With r2SCAN-D4//ωB97X-D3(BJ), we obtain for gaseous SiFBr2 (name: dibromofluorosilyl radical) an adiabatic ionization energy (AIE) of 8.03 eV.

Calculations on gaseous TaCl2(OiPr) (name: dichloro(isopropoxo)tantalum) with ωB97M-V//ωB97X-D3(BJ) (remark: not checked against measurements; spin-contaminated) yield an adiabatic ionization energy (AIE) of 6.81 eV.

With B2GP-PLYP-D3(BJ)//ωB97X-D3(BJ), we obtain for gaseous CClBr3 (name: tribromochloromethane) (remark: not checked against measurements; the ion is at best metastable) an adiabatic IP (cation undergoes rearrangement) of 10.07 eV.

With CCSD(T)//ωB97X-D3(BJ), we obtain for gaseous Rh(C2H4)2 (name: bis(ethylene)rhodium) (remark: not checked against measurements; a ground state's spin is unsure) an adiabatic ionization energy (AIE) of 6.77 eV.

With B2GP-PLYP-D3(BJ)//ωB97X-D3(BJ), we obtain for gaseous TiCl3(OiPr) (name: trichloro(isopropoxo)titanium) (remark: not checked against measurements; the ion is at best metastable) an adiabatic ionization energy (AIE) of 10.21 eV.

Calculations on gaseous Ge(acac) (name: (acetylacetonato)germanium) with ωB97M-V//ωB97X-D3(BJ) (remark: not checked against measurements) yield an adiabatic ionization energy (AIE) of 5.37 eV.

With r2SCAN-D4//ωB97X-D3(BJ), we obtain for gaseous CF3CH=CF2 (name: 1,1,3,3,3-pentafluoropropene) an adiabatic ionization energy (AIE) of 10.37 eV.

With ωB97M-V//ωB97X-D3(BJ), we obtain for gaseous ZnCl2(PH3) (name: dichloro(phosphine)zinc) (remark: not checked against measurements; DFT may falsely share the charge between the ion's pieces) an adiabatic ionisation energy (cation relaxes to weakly associated fragments) of 9.56 eV.

Calculations on gaseous TiBr4 (name: titanium tetrabromide) with PBE0-D3(BJ)//ωB97X-D3(BJ) (remark: not checked against measurements) yield an adiabatic ionization energy (AIE) of 10.17 eV, a vertical electron affinity of 2.49 eV, an EA (adiabatic) of 2.97 eV and an anion vertical detachment energy of 3.28 eV.

Calculations on gaseous GeHF (name: fluorogermylene) with ωB97M-V//ωB97X-D3(BJ) (remark: not checked against measurements) yield an adiabatic ionization energy (AIE) of 9.74 eV, a vertical electron affinity of 0.77 eV, an EA (adiabatic) of 0.89 eV and an anion vertical detachment energy of 0.96 eV.

With CCSD(T)//ωB97X-D3(BJ), we obtain for gaseous MoCl5 (name: molybdenum pentachloride) (remark: not checked against measurements) an adiabatic ionization energy (AIE) of 9.16 eV, a vertical electron affinity of 3.80 eV, an EA (adiabatic) of 4.20 eV and an anion vertical detachment energy of 4.30 eV.

Calculations on gaseous ScMe (name: methylscandium) with ωB97M-V//ωB97X-D3(BJ) (remark: not checked against measurements; spin-contaminated) yield an adiabatic ionization energy (AIE) of 6.12 eV, a vertical electron affinity of 0.43 eV, an EA (adiabatic) of 0.56 eV and an anion vertical detachment energy of 0.66 eV.

Calculations on gaseous NbI5 (name: niobium pentaiodide) with ωB97M-V//ωB97X-D3(BJ) (remark: not checked against measurements) yield an adiabatic IP (cation undergoes rearrangement) of 8.16 eV.

Calculations on gaseous PFCl2 (name: dichlorofluorophosphine) with CCSD(T)//ωB97X-D3(BJ) (remark: not checked against measurements) yield an adiabatic ionization energy (AIE) of 10.16 eV, an EA (adiabatic) of 1.06 eV and an anion vertical detachment energy of 3.61 eV.

With CCSD(T)//ωB97X-D3(BJ), we obtain for gaseous La(OMe) (name: methoxolanthanum) (remark: not checked against measurements) an adiabatic ionization energy (AIE) of 5.47 eV, a vertical electron affinity of 0.38 eV, an EA (adiabatic) of 0.43 eV and an anion vertical detachment energy of 0.55 eV.

With PBE0-D3(BJ)//ωB97X-D3(BJ), we obtain for gaseous Co(CO)3(NO) (name: tricarbonyl(nitrosyl)cobalt) (remark: not checked against measurements) an adiabatic ionization energy (AIE) of 7.96 eV, a vertical electron affinity of 0.71 eV, an EA (adiabatic) of 1.32 eV and an anion vertical detachment energy of 2.01 eV.

With ωB97M-V//ωB97X-D3(BJ), we obtain for gaseous IrCl (name: iridium monochloride) (remark: not checked against measurements) an adiabatic ionization energy (AIE) of 9.02 eV.

Calculations on gaseous CH2BrI (name: bromoiodomethane) with PBE0-D3(BJ)//ωB97X-D3(BJ) (remark: not checked against measurements) yield an adiabatic IP (cation undergoes rearrangement) of 9.34 eV, an AEA (anion consists of loosely bound fragments) of 1.16 eV and a vertical detachment energy (VDE) of the anion as a loosely bound fragment complex of 3.18 eV.

Calculations on gaseous AgI (name: silver monoiodide) with CCSD(T)//ωB97X-D3(BJ) (remark: not checked against measurements; includes a large, rough spin-orbit shift) yield an adiabatic ionization energy (AIE) of 8.61 eV.

With B2GP-PLYP-D3(BJ)//ωB97X-D3(BJ), we obtain for gaseous ReO2Br (name: bromodioxorhenium) (remark: not checked against measurements) an adiabatic ionization energy (AIE) of 9.50 eV, a vertical electron affinity of 2.06 eV, an EA (adiabatic) of 2.33 eV and an anion vertical detachment energy of 2.56 eV.

Calculations on gaseous GeS2 (name: germanium disulfide) with PBE0-D3(BJ)//ωB97X-D3(BJ) (remark: not checked against measurements) yield an adiabatic ionization energy (AIE) of 9.90 eV, a vertical electron affinity of 0.68 eV, an EA (adiabatic) of 2.04 eV and an anion vertical detachment energy of 2.91 eV.

Calculations on gaseous SBr (name: sulfur monobromide) with B2GP-PLYP-D3(BJ)//ωB97X-D3(BJ) yield an adiabatic ionization energy (AIE) of 9.29 eV.

With r2SCAN-D4//ωB97X-D3(BJ), we obtain for gaseous AlCl2(NHtBu) (name: (tert-butylamido)dichloroaluminium) (remark: not checked against measurements) an adiabatic ionization energy (AIE) of 8.38 eV, an EA (adiabatic) of 0.83 eV and an anion vertical detachment energy of 2.09 eV.

Calculations on gaseous TiF3(PMe3) (name: trifluoro(trimethylphosphine)titanium) with ωB97M-V//ωB97X-D3(BJ) (remark: not checked against measurements) yield an adiabatic ionization energy (AIE) of 6.68 eV.